Computed values

Formula  Space group  System  Functional  Result
LiMg<sub>6</sub>GaO<sub>8</sub>  Fm-3m  elements: metals  r²SCAN  minimum site-exchange energy of two unlike atoms 0.42 eV
Na<sub>3</sub>GdI<sub>6</sub>  P2<sub>1</sub>/c  -  HSE  calculated direct band gap 3.96 eV